DFT (r2SCAN) predicts that LaYRh2B2N2 (space group P4mm) has a worst-axis resistivity scaling figure of merit ρ$_0$ × λ of 24.1 ×10⁻¹⁶ Ω m². DFT (r2SCAN) predicts that Mg$_3$MnTa$_3$N$_8$ (space group R-3m, #166) has a worst-axis resistivity scaling figure of merit ρ$_0$ × λ of 73.2 ×10⁻¹⁶ Ω m². DFT (r2SCAN) predicts that TbNiSi2 (space group Cmcm) has a worst-axis resistivity scaling figure of merit ρ$_0$ × λ of 20.9 ×10⁻¹⁶ Ω m². DFT (r2SCAN) predicts that BaAu6Si (space group R-3m) has a worst-axis resistivity scaling figure of merit ρ$_0$ × λ of 22.5 ×10⁻¹⁶ Ω m². DFT (r2SCAN) predicts that BaAu4Sn4 (space group C2/m) has a worst-axis resistivity scaling figure of merit ρ$_0$ × λ of 30.1 ×10⁻¹⁶ Ω m². DFT (r2SCAN) predicts that MnNiRh6 (space group P4/mmm) has a worst-axis resistivity scaling figure of merit ρ$_0$ × λ of 8.42 ×10⁻¹⁶ Ω m². DFT (r2SCAN) predicts that BaMn$_2$Ge$_2$ (space group I4/mmm, #139) has a worst-axis resistivity scaling figure of merit ρ$_0$ × λ of 181 ×10⁻¹⁶ Ω m². r2SCAN+rVV10 gives SbAs (space group C2/m, #12) a worst-axis resistivity scaling figure of merit ρ$_0$ × λ of 287 ×10⁻¹⁶ Ω m². DFT (r2SCAN) gives Pd$_2$Ag$_9$Au (space group P-1, #2) a worst-axis resistivity scaling figure of merit ρ$_0$ × λ of 11.9 ×10⁻¹⁶ Ω m². DFT (r2SCAN) predicts that Ba$_3$Zn$_2$Sn$_3$ (space group Cmcm, #63) has a worst-axis resistivity scaling figure of merit ρ$_0$ × λ of 948 ×10⁻¹⁶ Ω m². DFT (r2SCAN) predicts that ScMo$_2$AlC$_2$ (space group P6$_3$/mmc, #194) has a worst-axis resistivity scaling figure of merit ρ$_0$ × λ of 25.7 ×10⁻¹⁶ Ω m². DFT (r2SCAN) gives Nb$_3$AlC (space group Cmcm, #63) a worst-axis resistivity scaling figure of merit ρ$_0$ × λ of 45.9 ×10⁻¹⁶ Ω m².